{"formula": "Pb2CdSnS4", "sg": "R3m", "xc": "PBE0+SOC", "atomic volume [A^3/atom]": 24.7}
{"formula": "tetragonal BaHN", "sg": "I4mm, no. 107", "xc": "DFT-PBEsol", "atomic volume [A^3/atom]": 17.0}
{"formula": "tetragonal Pt4NiHg", "sg": "P4/mmm, no. 123", "xc": "DFT (r2SCAN)", "atomic volume [A^3/atom]": 15.3}
{"formula": "tetragonal Zn2NiCu", "sg": "P4/mmm, no. 123", "xc": "PET-OMat-S (machine-learned potential)", "atomic volume [A^3/atom]": 12.5}
{"formula": "Ba2Ta2Se2OF2", "sg": "I4/mmm", "xc": "GAM", "atomic volume [A^3/atom]": 20.1}
{"formula": "rhombohedral MgLu2SiO6", "sg": "R-3, no. 148", "xc": "WC", "atomic volume [A^3/atom]": 10.1}
{"formula": "Cd2HgS2Te", "sg": "Cm", "xc": "DFT-PBEsol", "remark": "doubtful: it relaxed to a cell whose proportions differ from the given one's by over 8%", "atomic volume [A^3/atom]": 27.7}
{"formula": "Sb3Se2", "sg": "R-3m", "case": "-2.4% biaxial strain in the (0001) plane", "xc": "DFT (LDA)", "atomic volume [A^3/atom]": 26.1}